With Meep, on r2SCAN, we obtain for rhombohedral lanthanum platinum phosphide (La2Pt3P) [R-3m] an extinction ratio of the wire-grid polarizer at 365 nm of 25.5 dB and a WGP transmittance T at λ = 365 nm of 65 %.
Calculations on monoclinic Pr-Rh-Au compound Pr2RhAu [P2_1/m] with Meep, on r2SCAN yield an extinction ratio of the wire-grid polarizer at 365 nm of 26.9 dB and a WGP transmittance T at λ = 365 nm of 67 %.